* TaNiS3 [P21/m]: r2SCAN+rVV10 spectral reflectance R(λ) at 450 nm 35 %, spectral reflectance R(λ) at 550 nm 37 %, spectral reflectance R(λ) at 633 nm 35 %, spectral reflectance R(λ) at 650 nm 35 %
* Ca2SnGeTe4 [P2/m]: r2SCAN+rVV10 density of states effective mass for electrons 0.38 m_0, effective density of states in the conduction band at 300 K 5.9e+18 cm^-3, energy difference between the first and second conduction bands 0.10 eV, effective mass (holes) 0.41 m_0, DOS effective mass m*_DOS (holes) 0.37 m_0, effective density of states in the valence band at 300 K 5.6e+18 cm^-3
* La3RhGa3Sn2 [P-62m]: r2SCAN ωp 2.80 eV, root-mean-square Fermi velocity 4.30 ×10⁵ m/s, ρ0 × λ 27.9 ×10⁻¹⁶ Ω m², minimum plasma energy ħω_p 2.39 eV, maximum plasma frequency 3.47 eV, resistivity × MFP along the best axis 17.0 ×10⁻¹⁶ Ω m²
* LiLa2Ir4Ge3 [P-4m2]: r2SCAN computed bandgap 0.00 eV
* La5CuTi2O7S5 [Pnma]: r2SCAN average QTAIM atomic volume of La 19.1 Å3, average QTAIM atomic volume of Cu 13.8 Å3, average QTAIM atomic volume of Ti 7.5 Å3, average QTAIM atomic volume of O 13.3 Å3, average QTAIM atomic volume of S 26.6 Å3
* Mg7In2 [P-31m]: r2SCAN 5s orbital population per In atom (occupied states) 1.6, occupied In 5s band centre relative to EF -5.29 eV, 5p orbital population per In atom (occupied states) 3.0, occupied In 5p band centre relative to EF -2.91 eV
* Eu3V2O8 [C2]: r2SCAN energy above hull (E_hull) 22 meV atom⁻¹, E_coh per atom 6.08 eV/atom, density ρ 6.43 g/cm^3
* Zr2Co2Zn [P4/mbm]: r2SCAN formation energy per atom -0.23 eV/atom
* TiRu4Si3 [Pmmm]: r2SCAN absorption cross section per particle volume (C_abs/V) for a small sphere immersed in water, 400 to 700 nm 6.7 μm²/μm³, absorption cross section per particle volume (C_abs/V) for a small sphere immersed in water, 700 to 1350 nm 3.1 μm²/μm³
* Ti5MnCo4 [P4/mmm]: r2SCAN d ln μ/d ln V of the magnetic moment μ 2.68, bulk modulus under hydrostatic loading 167 GPa
* Rh3PdSi2 [Pmc21]: r2SCAN stiffness coefficient c44 49.1 GPa, stiffness coefficient c55 117 GPa, stiffness coefficient c66 68.7 GPa
* Ca2VO4 [I-42d]: r2SCAN+U EFG tensor eigenvalue Vzz for Ca -3.08 ×10²¹ V/m², electric field gradient asymmetry η at the calcium nucleus 0.12, Ca quadrupolar coupling constant CQ (absolute value) 3.04 MHz, highest-frequency Ca NQR line 0.651 MHz, EFG tensor eigenvalue Vzz for V 0.31 ×10²¹ V/m², electric field gradient asymmetry η at the vanadium nucleus 0.00
* Ti4Ru3Ir [Pmmm]: r2SCAN absorption cross section per particle volume (C_abs/V) for a small sphere immersed in water, 400 to 700 nm 6.8 μm²/μm³, absorption cross section per particle volume (C_abs/V) for a small sphere immersed in water, 700 to 1350 nm 3.6 μm²/μm³
* Ba3Sn2Sb4 [C2/m]: r2SCAN+rVV10 5p orbital population per Ba atom (occupied states) 6.0, occupied Ba 5p band centre relative to EF -13.99 eV, 5s orbital population per Sn atom (occupied states) 1.7, occupied Sn 5s band centre relative to EF -6.79 eV, 5p orbital population per Sn atom (occupied states) 2.4, 5s orbital population per Sb atom (occupied states) 1.7
* Ba2Cu2PaSe5 [C2/m]: r2SCAN+rVV10 energy above hull (E_hull) 0.0 meV atom⁻¹, E_coh per atom 4.89 eV/atom, density ρ 6.57 g/cm^3, DFT+SOC formation energy -1.576 eV/atom
* HP-KB3O5 [C2/c]: r2SCAN shifted to the HSE06 gap energy at which direct absorption first reaches 1 per micrometre 8.42 eV, computed E_onset − Eg 0.76 eV, energy at which direct absorption first reaches 10 per micrometre 9.12 eV, 589 nm absorption coefficient due to k-conserving transitions 0.00 per μm, ideal solar cell efficiency for a 0.5 μm thick absorber with direct absorption only 0.0 %